Simulation summary

- AgScW2O8 (#15): r2SCAN meta-GGA Vzz at the Ag nucleus -3.07 ×10²¹ V/m², EFG asymmetry parameter η at the Ag site 0.51, Vzz at the Sc nucleus -2.24 ×10²¹ V/m², EFG asymmetry parameter η at the Sc site 1, modulus of the scandium nuclear quadrupole coupling e²Qq/h 11.9 MHz, highest-frequency Sc NQR line 2.28 MHz
- Sr2Cr(CO3)F5 (#14): r2SCAN+U 3d orbital population per Cr atom (occupied states) 3.9, centre of gravity of the occupied Cr 3d states with respect to the top of the valence band -1.99 eV, 2p orbital population per C atom (occupied states) 1.4, centre of gravity of the occupied C 2p states with respect to the top of the valence band -5.92 eV, 2p orbital population per O atom (occupied states) 4.8, centre of gravity of the occupied O 2p states with respect to the top of the valence band -3.07 eV
- TiCoRhSn (#216): r2SCAN meta-GGA bare plasma frequency ωpl 1.32 eV, √⟨v_F²⟩ 2.34 ×10⁵ m/s, product of resistivity and mean free path 67.5 ×10⁻¹⁶ Ω m², spin polarization of the current 100 %
- K3Cd2PtO6 (#12): HSE06 hybrid DFT largest magnitude of the magnetisation integrated over one Pt-centred atomic sphere 0.36 μ_B
- TiTeSe (#10): r2SCAN+rVV10 bulk modulus B 32 GPa
- CeNiAsO (#129): r2SCAN meta-GGA 4s orbital population per As atom (occupied states) 1.6, barycentre of the filled part of the As 4s band referenced to the Fermi energy -11.73 eV, 4p orbital population per As atom (occupied states) 3.8, barycentre of the filled part of the As 4p band referenced to the Fermi energy -3.85 eV, 2p orbital population per O atom (occupied states) 4.6, barycentre of the filled part of the O 2p band referenced to the Fermi energy -4.67 eV
- In7IrVO8 (#216): r2SCAN meta-GGA spacing between the uppermost valence band and the next one of like spin 1.11 eV
- V-phase Mg2Cu6Al5: r2SCAN meta-GGA bulk modulus B 113 GPa